| Crystal | Space group | Case | Method | Result |
|---|---|---|---|---|
| orthorhombic intermetallic Pt3Ni | Pmmm | (110) surface, 4.4 Å thick film | r2SCAN+rVV10 | N(E) within ~0.2 eV of EF 1.128 states/eV per atom; largest atomic spin magnetic moment 1.182 Bohr magnetons |
| orthorhombic TiPtSi2 (titanium platinum silicide) | Pmn21 | (010) surface, 5.6 Å thick film | r2SCAN+SOC | N(E) within ~0.2 eV of EF 0.644 states/eV per atom |
| oP10-CrB4 | - | (001) surface, 4.2 Å thick film | BEEF-vdW | N(E) within ~0.2 eV of EF 0.430 states/eV per atom; degree of spin polarisation around EF -10.33 %; largest atomic spin magnetic moment 1.305 Bohr magnetons |
| AuCuIn4 | P4/mmm | (101) surface, 11.1 Å film | HSE06 | N(E) within ~0.2 eV of EF 0.393 states/eV per atom |
| orthorhombic ordered Sb2Se0.5Te2.5 | Imm2 | (100) surface, 8.7 Å thick film | PBEsol | N(E) within ~0.2 eV of EF 0.377 states/eV per atom |
| monoclinic intermetallic TaNi4Ga | C2/m | (010) surface, 11.7 Å thick film | HSEsol | N(E) within ~0.2 eV of EF 0.398 states/eV per atom |
| tetragonal ZrAuGe2 (zirconium gold germanide) | P4/nmm | - | SOGGA | N(E) within ~0.2 eV of EF 0.417 states/eV per atom |
| tetragonal intermetallic Ta2Mo3 | P4/mmm | (110) surface, 6.7 Å thick film | PBEsol | N(E) within ~0.2 eV of EF 1.065 states/eV per atom |